DFT results

ωB97M-V//ωB97X-D3(BJ) gives the gas-phase dissociative electron attachment e⁻ + InMe(SMe) → In(SMe)⁻ + CH3 (remark: not checked against measurements) a thermochemical threshold E_th(0 K) of 0.46 eV. PBE0-D3(BJ)//ωB97X-D3(BJ) gives the gas-phase EI fragmentation P(NH₂) + e⁻ → [NH₂]⁺ + P + 2e⁻ (remark: not checked against measurements; a ground state's spin is unsure) a thermochemical threshold E_th(0 K) of 14.29 eV. B2GP-PLYP-D3(BJ)//ωB97X-D3(BJ) gives the gas-phase dissociative ionization e⁻ + n-C3F7I → n-C3F7⁺ + I + 2 e⁻ (parent molecule: heptafluoro-1-iodopropane) (remark: this method's mean absolute error is over its lab check's limit) a thermochemical threshold E_th(0 K) of 11.29 eV. B2GP-PLYP-D3(BJ)//ωB97X-D3(BJ) gives the electron-impact fragmentation of CoCl₂(C₂H₄) gas into the cation CoCl(C₂H₄)⁺ and the atomic anion Cl⁻ (remark: not checked against measurements) a thermochemical threshold E_th(0 K) of 7.63 eV. CCSD(T)//ωB97X-D3(BJ) predicts that dissociative electron attachment to gas-phase Te(SH)₂ producing Te(SH)⁻ and SH (remark: not checked against measurements) has a thermochemical threshold E_th(0 K) of 0.10 eV. CCSD(T)//ωB97X-D3(BJ) gives the gas-phase dissociative electron attachment e⁻ + GeCl(OEt) → GeCl⁻ + OEt (remark: not checked against measurements; a structure keeps a stray imaginary mode) a thermochemical threshold E_th(0 K) of 2.72 eV. CCSD(T)//ωB97X-D3(BJ) predicts that the gas-phase EI fragmentation pathway GeH₃Cl + e⁻ → GeH₃ + Cl⁺ + 2e⁻ (remark: not checked against measurements) has a thermochemical threshold E_th(0 K) of 16.98 eV. PBE0-D3(BJ)//ωB97X-D3(BJ) gives the gas-phase ion-pair formation e⁻ + SnCl2(NMe2) → SnCl(NMe2)⁺ + Cl⁻ + e⁻ (remark: not checked against measurements; a structure keeps a stray imaginary mode) a thermochemical threshold E_th(0 K) of 6.53 eV. r2SCAN-D4//ωB97X-D3(BJ) gives the gas-phase ion-pair formation e⁻ + Ta(NtBu)(NMe2)2 → Ta(NMe2)2⁺ + NtBu⁻ + e⁻ (remark: not checked against measurements; a ground state's spin is unsure) a thermochemical threshold E_th(0 K) of 11.17 eV. CCSD(T)//ωB97X-D3(BJ) predicts that the gas-phase dissociative electron attachment e⁻ + SeH(tBu) → Se(tBu) + H⁻ (remark: not checked against measurements) has a thermochemical threshold E_th(0 K) of 2.52 eV. B2GP-PLYP-D3(BJ)//ωB97X-D3(BJ) predicts that the gas-phase ion-pair formation e⁻ + GaMe2(GeH3) → GaMe2⁺ + GeH3⁻ + e⁻ (remark: not checked against measurements) has a thermochemical threshold E_th(0 K) of 7.29 eV. ωB97M-V//ωB97X-D3(BJ) predicts that the gas-phase dissociative electron attachment e⁻ + WOF4(NHMe2) → WF4(NHMe2)⁻ (as loosely held pieces) + O (remark: not checked against measurements; a ground state's spin is unsure) has a thermochemical threshold E_th(0 K) of 6.08 eV. B2GP-PLYP-D3(BJ)//ωB97X-D3(BJ) gives the gas-phase dissociative ionization e⁻ + HfF(NMe2)3 → Hf(NMe2)3 + F⁺ + 2 e⁻ (remark: not checked against measurements) a thermochemical threshold E_th(0 K) of 24.47 eV. ωB97M-V//ωB97X-D3(BJ) gives the gas-phase dissociative electron attachment e⁻ + SnCl2(OMe) → SnCl(OMe) + Cl⁻ (remark: not checked against measurements) a thermochemical threshold E_th(0 K) of -1.80 eV. r2SCAN-D4//ωB97X-D3(BJ) gives the gas-phase ion-pair formation e⁻ + ZnEt(SiMe3) → Zn(SiMe3)⁺ + C2H5⁻ + e⁻ (remark: not checked against measurements) a thermochemical threshold E_th(0 K) of 8.95 eV. ωB97M-V//ωB97X-D3(BJ) gives the gas-phase EI fragmentation pathway HfOCl + e⁻ → HfCl + O⁺ + 2e⁻ (remark: not checked against measurements) a thermochemical threshold E_th(0 K) of 21.09 eV.